Formula; Space group; System; Functional; Remark; Result
perovskite-type PbTiO3; -; (001)-oriented film under -3% biaxial strain, space group P4mm, pseudocubic setting with a ≤ b; DFT-PBEsol; "not checked against measurements; functionals give different forms of the perovskite cell; the cell is polar, so this may be a frozen ferroelectric's response"; ionic polarization from formal charges 62.8 μC/cm²
conversion of (acac)Al(CH3CH(CH2)CH3)2* to (acac)Al(CH3CH(CH2)CH3)* plus CH3CH(CH2)CH3* on NiAl(110) terminated by both Al and Ni atoms; -; acac: acetylacetonate; harmonic transition-state theory on optB88-vdW//rev-vdW-DF2; the same calculation in rev-vdW-DF2 missed its lab check on barriers; "log10 of the forward rate constant in s⁻¹ (200 °C) 6.7; log10 of the forward rate constant in s⁻¹ (300 °C) 7.9; log10 of the forward rate constant in s⁻¹ (400 °C) 8.8; log10 of the backward rate constant in s⁻¹ (300 °C, per site at unit coverages) 3.0; log10 of the reaction probability per collision from the gas (300 °C) -2.0"
the gas-phase silylation TiCl4 + SiH4 → Ti(SiH3)Cl3 + HCl; -; -; transition-state theory with Eckart tunneling on PW6B95-D3(BJ)//ωB97X-D3(BJ); not checked against measurements; "log10 of the rate constant in cm³ molecule⁻¹ s⁻¹ (100 °C, high-pressure limit) -38.5; log10 of the rate constant in cm³ molecule⁻¹ s⁻¹ (200 °C, high-pressure limit) -33.0; log10 of the rate constant in cm³ molecule⁻¹ s⁻¹ (300 °C, high-pressure limit) -29.3; log10 of the rate constant in cm³ molecule⁻¹ s⁻¹ (400 °C, high-pressure limit) -26.7"
amorphous InGaZnO4 of low density (4.75 g/cm³); -; Zn atom (bonded to 4 O at 1.89 to 2.09 Å), defect-free, quenched sample 7; HSE06 on r2SCAN geometries; "such values missed their lab check; a learned potential made the glass"; quadrupole coupling C_Q of ⁶⁷Zn 24.8 MHz
(CH3)3CNH–MoSi2(110) adsorption system (tetragonal substrate, molybdenum/silicon surface termination); -; -; rev-vdW-DF2; -; "shortest bond from adsorbate H to surface Mo 2.17 Å; shortest bond from adsorbate N to surface Si 1.84 Å; shortest bond from adsorbate N to surface Mo 2.42 Å; longest C-C bond length within the adsorbate 1.54 Å; C-N bond length within the adsorbate 1.52 Å"
clean (100) face of TiN versus amorphous Si3N4 carrying 4.3 NH2 and 4.3 NH groups per square nanometer; -; "initial uptake of (2,4-dimethylpentadienyl)(ethylcyclopentadienyl)ruthenium after the inhibitor butanethiol (100 Pa; a full layer wherever it stays), at 10 Pa precursor"; transition-state theory on optB88-vdW//r2SCAN+rVV10 (no better than guessing on published processes); "r2SCAN+rVV10 missed its lab check on sticking probabilities; first steps on ideal surfaces, not a film's selectivity; one patch of a glass that a learned potential made; the limits are for a further step that takes 1 s or no time; the slab has a lower form; this approach missed its lab check on selectivity; uptake on Si3N4 may be too low; uptake on TiN(100) is rough"; "lower limit of log10 of the uptake rate on TiN(100) over that on Si3N4 (150 °C) -84.1; upper limit of log10 of the uptake rate on TiN(100) over that on Si3N4 (150 °C) -76.1"
clean Si(001)-(2×1) with one C substituted at the closest like top-layer site that is not bonded to the reaction site; -; reaction SiH2Cl2(g) → SiHCl2* + H* (dissociative adsorption) at the two atoms of one dimer (bare Si and bare Si), A = 2.36 nm² per surface cell; transition-state theory on HSE06-D3(BJ)//r2SCAN+rVV10; r2SCAN+rVV10 missed its lab check on barriers; "log10 of the rate of crossing the barrier in s⁻¹ (from the gas at 1 Torr, per free site, 400 °C) 3.6; log10 of the rate of crossing the barrier in s⁻¹ (from the gas at 1 Torr, per free site, 600 °C) 3.1; log10 of the rate of crossing the barrier in s⁻¹ (from the gas at 1 Torr, per free site, 800 °C) 2.8; log10 of the rate of crossing the barrier in s⁻¹ (from the gas at 1 Torr, per free site, 1000 °C) 2.7; log10 of the rate constant of crossing the barrier in s⁻¹ (from the adsorbed state, 400 °C) 10.2; log10 of the rate constant of crossing the barrier in s⁻¹ (from the adsorbed state, 600 °C) 10.5"
wurtzite aluminium nitride; -; Al-site As, charge -3, spin 1/2, about C1 symmetry, nucleus: Al with 4 N at 1.81 to 1.90 Å, 3.22 Å from the atom with the most spin; DD-PBE0 on HSE06 geometries; "this charge is never the stable one; the isotropic part lacks core polarization"; "isotropic ²⁷Al hyperfine coupling a 30.8 MHz; axial ²⁷Al hyperfine coupling b (A∥ = a + 2b) 1.84 MHz"
Si nitride Si-N bond cleavage by OH⁻ (Si(NH2)2F-NHSiH3 cluster, aqueous phase); -; 3 additional explicit water molecules, 1 M etchant, associative mechanism; ωB97M-V/SMD//B3LYP-D4; this method missed its lab check; "electronic energy of the reactant complex relative to the separated reactants -34.5 kJ/mol; electronic energy of the first transition state relative to the separated reactants (Si-O forms) -15.2 kJ/mol; electronic energy of the first intermediate relative to the separated reactants (adduct) -94.3 kJ/mol; electronic energy of the second transition state relative to the separated reactants (H transfer) -48.6 kJ/mol; electronic energy of the second intermediate relative to the separated reactants (adduct) -55.3 kJ/mol; electronic energy of the third transition state relative to the separated reactants (Si-N breaks and H transfer) -52.7 kJ/mol"
gaseous Ir(acac)(C4H6); -; name: (acetylacetonato)(butadiene)iridium; PBE0-D3(BJ)//ωB97X-D3(BJ); not checked against measurements; "vertical ionization energy 7.11 eV; adiabatic ionization energy 6.93 eV; adiabatic electron affinity 0.24 eV; anion vertical detachment energy 0.47 eV"
gas-phase reaction HfCp2Cl2 → HfCpCl2 + Cp; -; -; ωB97M(2)//PBE0-D3(BJ); not checked against measurements; reaction enthalpy at 298 K 403.8 kJ/mol
gas-phase reaction Bi(OH)3 → Bi(OH)2 + OH; -; -; a collision-limit estimate on CCSD(T)//PBE0-D3(BJ); not checked against measurements; "log10 of an upper bound on the high-pressure rate constant in s⁻¹ (200 °C) -18.1; log10 of an upper bound on the high-pressure rate constant in s⁻¹ (300 °C) -11.7; log10 of an upper bound on the high-pressure rate constant in s⁻¹ (400 °C) -7.3"
H-covered Si(110) surface, apart from the reacting sites; -; reaction SbH3(g) → SbH2* + H* (dissociative adsorption) at two top atoms that surface each other across a trough (bare Si and bare Si), A = 1.25 nm² per surface cell; r2SCAN+rVV10; "this method missed its lab check on barriers; no saddle was found"; activation barrier (from the start of the path) 0.00 eV
clean Al(111) + 4.8 Cl/nm²; -; recoil ejection of Cl from the surface, outermost Cl coordinated to 1 Al of the surface, one run after a 6.594 eV kick straight out along the normal, lateral cell area 0.83 nm², 0 K; r2SCAN molecular dynamics; -; "force pulling the Cl back (at 9.07 fs) 3.10 eV/Å; force pulling the Cl back (at 19.7 fs) 2.71 eV/Å; force pulling the Cl back (at 32.45 fs) 2.07 eV/Å; force pulling the Cl back (at 45.23 fs) 1.24 eV/Å; force pulling the Cl back (at 63.21 fs) 0.68 eV/Å; force pulling the Cl back (at 80.18 fs) 0.40 eV/Å"
bare α-Al2O3(0001); -; "C atom (bonded to 3 H and Ga; C-Ga 1.99 Å) of intact adsorbed GaMe3, coverage 0.73 per nm²"; r2SCAN+rVV10; at best metastable, as a reacted form is lower; "shortest bond length C-H 1.09 Å; longest bond length C-H 1.11 Å; height above the adsorbate-free surface's top heavy atom 2.5 Å"
bixbyite diindium trioxide; Ia-3; complex formed by O-site F and O-site N, most stable geometry for each charge state; DFT-r2SCAN; "the supercell may bias an open shell's anisotropy; not checked against measurements"; "slope of the formation energy with tensile biaxial strain in the (001) plane (charge +1, Fermi level at the valence band top, minimum over orientations) -67 meV/%; slope of the formation energy with tensile biaxial strain in the (001) plane (charge +1, Fermi level at the valence band top, maximum over orientations) -33 meV/%; slope of the formation energy with tensile strain under uniaxial stress along [110] (charge +1, Fermi level at the valence band top, minimum over orientations) -46 meV/%; slope of the formation energy with tensile strain under uniaxial stress along [110] (charge +1, Fermi level at the valence band top, maximum over orientations) 1 meV/%"